Calculated properties

[r²SCAN] NbTi2C (No. 12): bulk modulus B = 158 GPa
[r²SCAN] Ag3ScLa4 (No. 47): bulk modulus B = 48 GPa
[r2SCAN+rVV10] IrBa8F2 (No. 12): bulk modulus B = 12 GPa
[r2SCAN+rVV10] C16H10AuN6NaS6 (No. 14): bulk modulus B = 14 GPa